Calculated properties

| Formula | System | Method | Remark | Shortest bond length O-Ga [Å] | Longest bond length O-Ga [Å] | Hydrogen-bond length from H to its acceptor (accepted from N) [Å] |
|---|---|---|---|---|---|---|
| hydroxylated β-Ga2O3(010), with 5.8 terminal OH and 5.8 bridging OH per nm² | surface O atom (bonded to 2 Ga; accepting an H bond from N; 1.8 Å below the adsorbate-free surface's top heavy atom; one of 2 alike) beside reacted Hf(NMe2)4 (turned into C8H26HfN4 (with H2 from the slab, on O)), coverage 0.73 per nm² | r2SCAN+rVV10 | other products may be lower | 1.79 | 1.84 | 1.73 |